## the reaction Si2H6* → SiH3SiH2* + H* on Si-terminated C54-TiSi2(111) precovered with 1.7 C6H6 per nm², 1.82 nm² cell
RPBE//rev-vdW-DF2 results
remark: the clean surface's value is doubtful; the clean surface's cell may differ in width
ETS(covered) − ETS(clean), both relative to the gas phase: -0.04 eV

## reconstructed β-Si₃N₄(0001) without any termination, one impact of a neutral 25 eV Br atom, at normal incidence, lateral offsets 1.78 Å from N (0.8 Å down from the top) and 0.46 Å from Si (1.9 Å down from the top), surface at 0 K, at F_max on the projectile
r2SCAN molecular dynamics results
remark: one trajectory, not a mean
instantaneous force on the projectile: 34.0 eV/Å
distance between the projectile and the nearest Si atom: 1.69 Å
projectile position along the inward surface normal, with the highest host atom as zero: 0.39 Å
projectile's kinetic energy: 10.54 eV

## rutile GeO2 in P42/mnm, Cu on Ge's site, charge 0, spin 3/2, about Cs symmetry, nucleus: Cu with 6 O at 1.90 to 1.98 Å, part of the defect and with the most spin
DD-PBE0 on HSE06 geometries results
remark: not checked against measurements
nuclear quadrupole coupling constant e²qQ/h of ⁶³Cu: 12.1 MHz

## AlN (aluminum nitride), platinum dopant on an aluminum site (Pt_Al), charge -1, spin 1, about Cs symmetry, nucleus: N with 4 Al at 1.90 to 1.91 Å, 3.05 Å from the atom with the most spin
HSE06 results
isotropic ¹⁴N hfcc: 6.50 MHz
dipolar hyperfine coupling T of ¹⁴N (A∥ = A_iso + 2T): 1.03 MHz
spin density integrated over the atom's Voronoi cell: 0.044 electrons
Ns↑ − Ns↓ in the atom's PAW sphere: 0.005 electrons
site-projected net spin of p character (PAW sphere): 0.026 electrons

## amorphous fluorinated silicon oxide (SiOF) with 7 at.% fluorine (simulation cell Si₃₆F₈O₆₈), reaction Si-F + H2S → Si-SH + HF of one molecule with one Si-F bond, at one 1.58 Å bond picked for a low transition state, with the attacked Si bonded to 1 F and 3 O, and the leaving F to 1 Si, with the molecule beside it, before it reacts
r2SCAN+rVV10 results
remark: the glass is a bond-switching model
Si–F distance (attacked atom to leaving atom): 1.59 Å
d(Si–S) between the attacked atom and the S from the molecule: 5.00 Å
distance of the transferred hydrogen atom from the molecule's sulfur atom: 1.34 Å
F(leaving)–H(transferred) distance: 2.46 Å

## monoclinic ZrO₂(010) sandwiched between TiN(001) electrodes, Ti atom (bonded to 5 N at 2.08 to 2.14 Å and 1 O at 2.09 Å; bonded to the added O; 2.1 Å into the electrode from the electrode's outer plane) at O on N's site (in the electrode's outer plane) in a stack
PBEsol ΔSCF on r2SCAN geometries results
remark: atoms' shifts narrowly missed their lab check; one small model of the interface; the stack has a lower, rebuilt form; the stack's own moments are left out
Ti 2p3/2 BE (vs. EF, calibrated to one measured line): 455.51 eV
ΔEB(Ti 2p) relative to the electrode-interior average without the defect: -0.04 eV
initial-state contribution to the Ti 2p core-level shift relative to the mean line position inside the electrode without the defect: 0.04 eV
screening term of ΔBE(Ti 2p) vs. avg. BE inside the electrode without the defect: -0.08 eV

## an N dangling bond (backed by two Al and one Ga) with added F near the interface of SiO2 on the polar faces of Al0.25Ga0.75N, 1.0 Å into the Al0.25Ga0.75N from interface 2, the N face, (000-1), of Al0.25Ga0.75N against SiO2
r²SCAN results
remark: one site in one model; the site was built around H, so may be tight; a lower structure may be missing; not checked against measurements
fluorine binding energy (positive when bound, relative to the free atom) for a charge-conserving reaction at q = 0: 2.01 eV
binding energy with respect to free atomic fluorine (positive if favorable) for a Fermi level at the Al₀.₂₅Ga₀.₇₅N valence band edge: 2.01 eV

## otherwise hydrogen-covered silicon (110) face, band of the twist of SiH2 bonded to Ge and Si (mixed with the rock of SiH3 bonded to Si; one mode per cell) at the reacting site after the step Si2H6(g) → Si2H5* + H* (at two bonded surface atoms (bare Si and bare Ge)), cell area 1.3 nm²
rev-vdW-DF2 results
remark: the product may have lower forms
harmonic frequency: 675 1/cm

## silicon adatom on silicon-precovered iridium (211) (3.7 × 10¹⁴ preadsorbed atoms/cm²), surface cell area 1.09 nm²
rev-vdW-DF2 results
minimum bond length from adsorbed-species silicon to surface iridium: 2.46 Å
nearest-neighbor distance from adsorbate Si to surface Si: 2.77 Å

## InP (indium phosphide), cadmium–carbon defect pair (Cd_In–C_P), charge -1, spin 1/2, about C3v symmetry, nucleus: In with 1 C at 2.23 Å and 3 P at 2.59 to 2.61 Å, 2.23 Å from the atom with the most spin, mean of 3 alike
PBEsol on HSE06 geometries results
spin density integrated over the atom's Voronoi cell: -0.001 electrons

## wurtzite polymorph of Zn₀.₆₇Mg₀.₃₃O with Se substituting for 4.17 of every 100 anions, 0 GPa, Zn₃₂Mg₁₆O₄₆Se₂ quasirandom supercell, single configuration, one polar domain
r2SCAN+rVV10 results
remark: not checked against measurements
piezoelectric coefficient e33: 1.50 C/m2
piezoelectric coefficient e31: -0.63 C/m2
piezoelectric coefficient e15: -0.47 C/m2
effective thin-film piezoelectric coefficient e31,f: -1.46 C/m2

## amorphous Ga-Zn-O with Ga:Zn = 1:5, O atom (bonded to 4 Zn; 3.37 Å from the defect) at an O vacancy (charge +2; the missing O was bonded to 4 Zn; nearest metals Zn at 2.1 Å, Zn at 2.4 Å, Zn at 2.5 Å, Zn at 2.5 Å and Zn at 3.0 Å)
r²SCAN results
remark: not checked against measurements; a learned potential made the glass; without the cell's charged background, about 0.2 eV higher per unit of positive charge; with the core hole its sign may differ
ΔEB(O 1s, initial state) with respect to the pristine-film O average: 0.26 eV
initial-state contribution to the O 1s binding energy shift, referenced to the same atom with no defect present: 0.18 eV